Simulation summary

With HSE, we obtain for O3 S3 Ti1 Zr2 [P31m] a calculated lowest direct bandgap of 2.25 eV.